Calculated properties

ωB97M(2)//PBE0-D3(BJ) run on the gas-phase reaction BHBr2 → BHBr + Br (remark: not checked against measurements) finished: bond dissociation enthalpy at 298 K = 432.1 kJ/mol
transition-state theory on ωB97M(2)//PBE0-D3(BJ) run on gas-phase reaction Sn(NMe2)4 + H2S → Sn(NMe2)3(SH) + HNMe2 (remark: not checked against measurements; the reactants first form a complex; the barrier from the reactants' complex may be much higher) finished: log10 of the rate per molecule in s⁻¹ under 100 Pa of the co-reactant (200 °C) = 3.2, log10 of the rate per molecule in s⁻¹ under 100 Pa of the co-reactant (300 °C) = 3.2, log10 of the rate per molecule in s⁻¹ under 100 Pa of the co-reactant (400 °C) = 3.2